{"formula": "CaGeN₂ (001) deposited on Si₃Ge (110) [diamond structure (100)]", "xc": "r2SCAN+rVV10", "minimum interfacial distance [Å]": 1.71, "potential step due to the interface dipole [eV]": -0.471}
{"formula": "PrB₆ (111) deposited on Ti (0001)", "xc": "r2SCAN+rVV10", "work per unit area to separate the interface into two free surfaces [J m⁻²]": 4.14, "minimum interfacial distance [Å]": 2.39, "Φ(PrB₆) − Φ(Ti) [eV]": -0.630}
{"formula": "Pt (001) in contact with rock salt-type KCl (110)", "xc": "r2SCAN+rVV10", "remark": "this method failed a lab check: a work of adhesion's change between two substrates", "reversible work per unit area to separate the interface into two free surfaces [J m⁻²]": 0.640, "work of adhesion (lesser of the work of separation and twice the metal surface energy) [J m⁻²]": 0.641, "contact angle (CA) [degrees]": 138}
{"formula": "Rh₄Ir₅", "sg": "I4/mmm, no. 139", "xc": "r2SCAN", "work of adhesion on sapphire(0001) (r2SCAN) [J m⁻²]": 1.37, "specific interfacial energy with the (0001) face of α-alumina calculated using r2SCAN [J m⁻²]": 2.95, "W_adh/(2γ_film) on a sapphire(0001) substrate calculated with r²SCAN": 0.28}
{"formula": "ZnGeAs₂ (110) deposited on SrTiO₃ (110)", "xc": "r2SCAN+rVV10", "work per unit area to separate the interface into two free surfaces [J m⁻²]": 1.09, "minimum interfacial distance [Å]": 1.87, "potential step due to the interface dipole [eV]": 1.16}
{"formula": "Pt2Si on AlGaAs2(001)", "xc": "r2SCAN", "interfacial energy σ [J m⁻²]": 0.236}
{"formula": "interface of SiGe (28.125% Ge) with Si (substrate: Si₀.₅Ge₀.₅(001))", "xc": "HSE06 + spin-orbit coupling", "CBO (Si − Si₀.₇₁₈₇₅Ge₀.₂₈₁₂₅) [eV]": -0.227, "VBO (Si₀.₇₁₈₇₅Ge₀.₂₈₁₂₅ − Si) [eV]": 0.137, "computed Eg(Si₀.₇₁₈₇₅Ge₀.₂₈₁₂₅) [eV]": 0.883, "computed Eg(Si) [eV]": 0.793}
{"formula": "1L-SbI₃/1L-BiTeBr", "xc": "HSE06 with r2SCAN's spin-orbit shift", "computed Eg(SbI₃) [eV]": 2.42}
{"formula": "YFe4Si2", "sg": "Pnnm", "case": "(121) surface", "xc": "r2SCAN", "work function [eV]": 4.09}
{"formula": "Fm-3m Au(100) on Fm-3m RbF(100)", "xc": "r2SCAN+rVV10 with HSE06 band edges", "remark": "this method failed a lab check: a barrier's change between two metals on one substrate", "n-type barrier height [eV]": 4.07, "p-type barrier height [eV]": 3.67}
{"formula": "NbGa₃ (101)/CdSnAs₂ (110)", "xc": "r2SCAN+rVV10 with HSE06 band edges", "remark": "this method failed a lab check: a barrier's change between two metals on one substrate", "n-type barrier height [eV]": -0.385, "p-type barrier height [eV]": 0.576}
{"formula": "InTaO₄ (010) covered by NaHF₂ (011̄2), fit 2", "xc": "r2SCAN+rVV10 with HSE06 band edges", "VBO (NaHF₂ − InTaO₄) [eV]": -3.32, "CBO (NaHF₂ − InTaO₄) [eV]": 0.734}